Computed values

PdW15 in R-3m, distant pair
functional: DFT-HSE06
density of states N(E) averaged over approximately EF ± 0.4 eV: 0.422 states/eV per atom

Co7NiCu4 in P3m1, Pd_Co defect (site 4 of 7), 14.3% Pd doping
functional: r²SCAN+SOC
density of states N(E) averaged over approximately EF ± 0.4 eV: 0.640 states/eV per atom
largest local spin magnetic moment μ_spin: 1.909 Bohr magnetons
largest orbital moment magnitude on any atom: 0.078 Bohr magnetons

La2Rh4AlGe3 in P-4m2, neutral Rh_Ge defect (5-fold site), 30 atoms per supercell
functional: DFT-PBEsol
density of states N(E) averaged over approximately EF ± 0.4 eV: 0.613 states/eV per atom

Nb8Al in Fmmm
functional: DFT-HSE06
density of states N(E) averaged over approximately EF ± 0.4 eV: 0.797 states/eV per atom

V3Mo in Fm-3m, neutral V vacancy (next to 4 Mo and 4 V), 32-atom cell
functional: HSE12
density of states N(E) averaged over approximately EF ± 0.4 eV: 0.905 states/eV per atom

Ba3Sc2ZrO9 in P-3m1, Mg_Sc defect, 16.7% Mg doping
functional: DFT-HSE06
density of states N(E) averaged over approximately EF ± 0.4 eV: 0.647 states/eV per atom

Co2ZrSi2 in I4/mmm, Cd_Co defect, 25% Cd doping
functional: DFT-HSE06
density of states N(E) averaged over approximately EF ± 0.4 eV: 0.325 states/eV per atom

NbW2AlN4 in Pm, neutral v_N defect (site 2 of 4), 32 atoms per supercell
functional: HSE12
density of states N(E) averaged over approximately EF ± 0.4 eV: 0.172 states/eV per atom